First-principles data

Calculations on the reaction Al(hfac)* + F* + Hhfac(g) → Al(hfac)2* + HF(g) at a top Al atom (originally bonded to 5 F) on alpha-AlF$_3$ (01$\bar{1}$2), 5-fold coordinated site (1.92 nm² slab cell) with RPBE//r2SCAN+rVV10 (remark: not checked against measurements; a state may be metastable) yield a ligand uptake energy (negative = exothermic) of 3.00 eV.

Calculations on the reaction Al* + F* + CH3COOH(g) → Al(CH3COO)* + HF(g) at a top Al atom (originally bonded to 3 O and 3 F) on α-Al$_2$O$_3$(0001) slab with a fluorinated surface holding 15.3 F per nm² (1.37 nm² slab cell) with rev-vdW-DF2//r2SCAN+rVV10 (remark: not checked against measurements) yield a ligand uptake energy (negative = exothermic) of 0.67 eV.

With RPBE//r2SCAN+rVV10, we obtain for the reaction Si* + F* + CH3OH(g) → Si(OCH3)* + HF(g) at a top Si atom (originally bonded to 3 O and 1 F) on F-covered α-cristobalite SiO$_2$(101), 4.9 F per nm² (1.63 nm² slab cell) (remark: not checked against measurements) a ligand uptake energy (negative = exothermic) of 0.43 eV.

Calculations on the reaction ScI2* + F* + HI(g) → ScI3* + HF(g) at a top Sc atom (originally bonded to 5 F) on ScF3(100) at its fivefold site (1.62 nm² cell) with ωB97M-V//r2SCAN+rVV10 (remark: not checked against measurements; a state may be metastable) yield a ligand uptake energy (negative = exothermic) of 1.25 eV.

Calculations on the reaction Sn* + F* + CH4(g) → Sn(CH3)* + HF(g) at a top Sn atom (originally bonded to 6 F) on (001) SnF$_4$ (1.65 nm² slab cell) with HSE06-D3(BJ)//r2SCAN+rVV10 (remark: not checked against measurements) yield a ligand uptake energy (negative = exothermic) of -0.03 eV.

With RPBE//r2SCAN+rVV10, we obtain for the reaction Hf* + F* + H2(g) → HfH* + HF(g) at a top Hf atom (originally bonded to already come out onto the surface, 6.3 Å from its site, and has 6 F) on fluorinated ($\bar{1}$11) facet of m-HfO$_2$ carrying 18.3 F per square nanometre (for a reconstructed variant of the surface, lateral cell area 1.31 nm²) (remark: not checked against measurements; the surface has many rebuilt forms, and lower ones may exist; the surface is metastable, as it has a lower form) a ligand uptake energy (negative = exothermic) of 2.81 eV.

With RPBE//r2SCAN+rVV10, we obtain for the reaction Ag* + NH3(g) → Ag(NH3)* at a top Ag atom (originally bonded to 4 Cl) on (100) AgCl (1.81 nm² slab cell) (remark: not checked against measurements; the whole slab distorted, so it may not be the real surface) a ligand uptake energy (negative = exothermic) of -0.11 eV.

With HSE06-D3(BJ)//r2SCAN+rVV10, we obtain for the reaction Zr(hfac)3* + F* + Hhfac(g) → Zr(hfac)4* + HF(g) at a top Zr atom (originally bonded to 6 F) on ZrF$_4$($\bar{1}$11) in the β phase (1.80 nm² slab cell) (remark: not checked against measurements; a state may be metastable; crowded by its periodic images) a ligand uptake energy (negative = exothermic) of 0.75 eV.

With HSE06-D3(BJ)//r2SCAN+rVV10, we obtain for the reaction In(acac)* + Hacac(g) → In(acac)2* + H* (on O) at a top In atom (originally bonded to 5 O) on clean In$_2$O$_3$(111) surface of the bixbyite phase (1.78 nm² slab cell) (remark: not checked against measurements; a state may be metastable) a ligand uptake energy (negative = exothermic) of -1.08 eV.

With r2SCAN+rVV10, we obtain for the reaction Hf(hfac)2* + F* + Hhfac(g) → Hf(hfac)3* + HF(g) at a top Hf atom (originally bonded to 6 F) on amorphous-phase HfF$_4$ (1.39 nm² slab cell) (remark: not checked against measurements; a state may be metastable; crowded by its periodic images; includes a rearrangement of the surface; one site of one small amorphous model) a ligand uptake energy (negative = exothermic) of 0.74 eV.

With RPBE//r2SCAN+rVV10, we obtain for the reaction Zr(OCH3)2* + F* + CH3OH(g) → Zr(OCH3)3* + HF(g) at a top Zr atom (originally bonded to 6 F) on β-ZrF4(100) (1.54 nm² cell) (remark: not checked against measurements; a state may be metastable) a ligand uptake energy (negative = exothermic) of 0.95 eV.

With r2SCAN+rVV10, we obtain for the reaction Mg(NMe2)* + F* + HNMe2(g) → Mg(NMe2)2* + HF(g) at a top Mg atom (originally bonded to 5 F) on MgF2(110) (1.58 nm² cell) (remark: not checked against measurements; a state may be metastable) a ligand uptake energy (negative = exothermic) of 2.85 eV.